First-principles data

| Formula | Symmetry | Method | Result |
|---|---|---|---|
| CaNiCu | Cm | r2SCAN | states at the Fermi level 0.49 per eV per atom |
| Cu$_{3}$Cr$_{4}$S$_{8}$ | R3m | r2SCAN | electrons per atom (filled shells, Cu 3d) 9.6; band centre from the Fermi level (filled shells, Cu 3d) -2.28 eV; electrons per atom (filled shells, Cr 3d) 4.7; band centre from the Fermi level (filled shells, Cr 3d) -2.48 eV; electrons per atom (filled shells, S 3p) 4.7; band centre from the Fermi level (filled shells, S 3p) -3.66 eV |
| Cr3Pd7 | C2/m | r2SCAN | volume 15 Å³ per atom |
| PbMnBr$_{6}$ | P$\bar{3}$1m | r2SCAN+U+rVV10 | energy above hull 167 meV/atom; density 4.64 g/cm³; formation energy with spin-orbit coupling -0.667 eV/atom |
| RbTl$_{2}$SmBr$_{6}$ | R3 | r2SCAN+rVV10 | volume 39 Å³ per atom |
| ordered KFeSe$_{0.5}$S$_{1.5}$ | P1 | r2SCAN+rVV10 | hole mass (at 15° from a) 0.73 m_e; hole mass (at 6° from [01−1]) 1.3 m_e; hole mass (at 10° from [111]) 5.6 m_e |
| YHfCu6 | Pmm2 | r2SCAN | mean Bader charge (Y) 1.68 e; mean Bader charge (Hf) 1.56 e; mean Bader charge (Cu) -0.54 e |
| BaPd3Si2 | C2/m | r2SCAN | mean Bader basin volume (Ba) 25.3 Å³; mean Bader basin volume (Pd) 19.1 Å³; mean Bader basin volume (Si) 15.9 Å³ |
| Ni15GaGe4 | P4/mmm | r2SCAN | resistivity times mean free path along worst axis 47.3 ×10⁻¹⁶ Ω m²; spin polarisation of current 27 % |
| Nb$_{2}$RuGa$_{3}$ | P6$_{3}$/mmc | r2SCAN | volume 15 Å³ per atom |
| Nb2MnIr5 | Amm2 | r2SCAN | electrons per atom (filled shells, Nb 4d) 4.2; band centre from the Fermi level (filled shells, Nb 4d) -3.38 eV; electrons per atom (filled shells, Mn 3d) 5.6; band centre from the Fermi level (filled shells, Mn 3d) -3.07 eV; electrons per atom (filled shells, Ir 5d) 7.9; band centre from the Fermi level (filled shells, Ir 5d) -3.57 eV |
| Au2SiTe4 | I-42m | r2SCAN+rVV10 | colour CIELAB (L*) 54; colour CIELAB (a*) 9; colour CIELAB (b*) -9; colour CIELAB (C*) 13 |
| Sr$_{5}$MnS$_{6}$ | C2/m | r2SCAN+rVV10 | net magnetic moment 0.0 μB per atom |
| Bi6MgO4(PO4)4 | P-1 | HSE06 | theoretical band gap 4.8 eV |
| Sr$_{2}$MnHfO$_{6}$ | P4/mmm | r2SCAN+U | mean Bader basin volume (Sr) 16.1 Å³; mean Bader basin volume (Mn) 6.9 Å³; mean Bader basin volume (Hf) 9.2 Å³; mean Bader basin volume (O) 12.9 Å³ |
| V$_{3}$O$_{5}$F$_{3}$ | Cc | r2SCAN+U | elastic constant (C46) -5.9 GPa |
| Pt$_{6}$AlGe | I$\bar{4}$2m | r2SCAN | states at Fermi level with spin-orbit coupling 0.56 per eV per atom |
| SrZn | Pm$\bar{3}$m | r2SCAN | mean Bader basin volume (Sr) 22.1 Å³; mean Bader basin volume (Zn) 36.5 Å³ |
| Rb$_{3}$Y$_{2}$ZrS$_{6}$ | C2/m | r2SCAN+rVV10 | nearest neighbours (Zr–S) 2.64 Å; nearest neighbours (Y–S) 2.75 Å; nearest neighbours (Rb–S) 3.24 Å |
| MnAu$_{5}$Zn$_{6}$ | Immm | r2SCAN | states at Fermi level with spin-orbit coupling 0.27 per eV per atom |
| AlAsTe | P213 | r2SCAN | field gradient Vzz (Al) 1.01 ×10²¹ V/m²; field gradient's asymmetry (Al) 0.00; quadrupole coupling size (Al) 3.57 MHz; highest NQR line (Al) 1.07 MHz; field gradient Vzz (As) 28.9 ×10²¹ V/m²; field gradient's asymmetry (As) 0.00 |
| UV$_{2}$Al$_{20}$ | Fd$\bar{3}$m | r2SCAN | largest spin moment within a sphere 2.24 μB |
| Ni8Ge2Si | C2/m | r2SCAN | reflectance (450 nm) 47 %; reflectance (550 nm) 54 %; reflectance (633 nm) 58 %; reflectance (650 nm) 60 % |
| AgNiF$_{3}$ | R$\bar{3}$ | r2SCAN+U | net magnetic moment 0.4 μB per atom |